Ca2ScTaN4 in P2/m by r²SCAN -> electron DOS mass m_de 0.39 m_0, conduction-band effective DOS at 300 K 6.1e+18 cm^-3, energy difference between the first and second conduction bands 2.32 eV, m_h* 0.48 m_0, hole DOS mass m_dh 0.50 m_0, effective density of states for holes at T = 300 K 9e+18 cm^-3
Cs3MgCd2Cl9 in P-3m1 by r2SCAN+rVV10 -> electron DOS mass m_de 0.32 m_0, conduction-band effective DOS at 300 K 4.6e+18 cm^-3, energy difference between the first and second conduction bands 2.58 eV, m_h* 2.9 m_0, hole DOS mass m_dh 10 m_0, effective density of states for holes at T = 300 K 8.1e+20 cm^-3
Rb3PbCr2Br9 in Cm by r2SCAN+U+rVV10 -> electron DOS mass m_de 1.2 m_0, conduction-band effective DOS at 300 K 3.2e+19 cm^-3, CB1–CB2 separation within the CBM spin channel 0.71 eV, E_CBM(opposite spin) − E_CBM 1.97 eV, m_h* 1.3 m_0, hole DOS mass m_dh 1.7 m_0
C10H8I2N2O2Pb in C2/c by r2SCAN+rVV10 -> electron DOS mass m_de 7.9 m_0, conduction-band effective DOS at 300 K 5.6e+20 cm^-3, energy difference between the first and second conduction bands 0.00 eV, m_h* 11 m_0, hole DOS mass m_dh 15 m_0, effective density of states for holes at T = 300 K 1.4e+21 cm^-3
Eu(OH)I in C2/m by r²SCAN -> electron DOS mass m_de 0.20 m_0, conduction-band effective DOS at 300 K 2.2e+18 cm^-3, CB1–CB2 separation within the CBM spin channel 1.03 eV, E_CBM(opposite spin) − E_CBM 0.30 eV, hole DOS mass m_dh 34 m_0, effective density of states for holes at T = 300 K 4.9e+21 cm^-3
C7H6ClNO2 in P-1 by r2SCAN+rVV10 -> electron DOS mass m_de 9.4 m_0, conduction-band effective DOS at 300 K 7.2e+20 cm^-3, energy difference between the first and second conduction bands 0.00 eV, m_h* 9.0 m_0, hole DOS mass m_dh 6.9 m_0, effective density of states for holes at T = 300 K 4.6e+20 cm^-3
K2ReBr5Cl in I4mm by r2SCAN+rVV10 -> electron DOS mass m_de 2.4 m_0, conduction-band effective DOS at 300 K 9.6e+19 cm^-3, CB1–CB2 separation within the CBM spin channel 0.12 eV, m_h* 1.7 m_0, hole DOS mass m_dh 2.8 m_0, effective density of states for holes at T = 300 K 1.2e+20 cm^-3
TlCuPO4 in C2/c by r²SCAN -> electron DOS mass m_de 16 m_0, conduction-band effective DOS at 300 K 1.6e+21 cm^-3, CB1–CB2 separation within the CBM spin channel 0.00 eV, m_h* 3.9 m_0, hole DOS mass m_dh 7.3 m_0, effective density of states for holes at T = 300 K 5e+20 cm^-3
Mn3TeO6 in R-3 by r2SCAN+U -> electron DOS mass m_de 0.39 m_0, conduction-band effective DOS at 300 K 6.1e+18 cm^-3, CB1–CB2 separation within the CBM spin channel 0.99 eV, m_h* 6.0 m_0, hole DOS mass m_dh 5.1 m_0, effective density of states for holes at T = 300 K 2.8e+20 cm^-3
Ba2CuUS5 in Cmc21 by r2SCAN+rVV10 -> electron DOS mass m_de 9.3 m_0, conduction-band effective DOS at 300 K 7.1e+20 cm^-3, CB1–CB2 separation within the CBM spin channel 0.00 eV, m_h* 1.5 m_0, hole DOS mass m_dh 2.6 m_0, effective density of states for holes at T = 300 K 1.1e+20 cm^-3
NaLi2RhF6 in R3 by r²SCAN -> electron DOS mass m_de 27 m_0, conduction-band effective DOS at 300 K 3.5e+21 cm^-3, energy difference between the first and second conduction bands 0.02 eV, m_h* 27 m_0, hole DOS mass m_dh 42 m_0, effective density of states for holes at T = 300 K 6.8e+21 cm^-3
Na2TlMnO4 in P2/m by r2SCAN+U -> electron DOS mass m_de 1.7 m_0, conduction-band effective DOS at 300 K 5.4e+19 cm^-3, CB1–CB2 separation within the CBM spin channel 0.81 eV, m_h* 2.2 m_0, hole DOS mass m_dh 8.7 m_0, effective density of states for holes at T = 300 K 6.4e+20 cm^-3
Li2Cr3NbO8 in P63mc by r2SCAN+U -> electron DOS mass m_de 10 m_0, conduction-band effective DOS at 300 K 7.9e+20 cm^-3, CB1–CB2 separation within the CBM spin channel 0.00 eV, m_h* 14 m_0, hole DOS mass m_dh 17 m_0, effective density of states for holes at T = 300 K 1.8e+21 cm^-3
Cs2MoS4 in Pnma by r2SCAN+rVV10 -> electron DOS mass m_de 1.5 m_0, conduction-band effective DOS at 300 K 4.5e+19 cm^-3, energy difference between the first and second conduction bands 0.05 eV, m_h* 2.6 m_0, hole DOS mass m_dh 3.9 m_0, effective density of states for holes at T = 300 K 2e+20 cm^-3
Ba2YPuO6 in C2/m by r²SCAN -> electron DOS mass m_de 31 m_0, conduction-band effective DOS at 300 K 4.2e+21 cm^-3, CB1–CB2 separation within the CBM spin channel 0.39 eV, m_h* 5.5 m_0, hole DOS mass m_dh 5.8 m_0, effective density of states for holes at T = 300 K 3.5e+20 cm^-3
La2MoO5 in I4/m by r2SCAN+U -> electron DOS mass m_de 12 m_0, conduction-band effective DOS at 300 K 1.1e+21 cm^-3, CB1–CB2 separation within the CBM spin channel 0.00 eV, m_h* 6.7 m_0, hole DOS mass m_dh 11 m_0, effective density of states for holes at T = 300 K 8.8e+20 cm^-3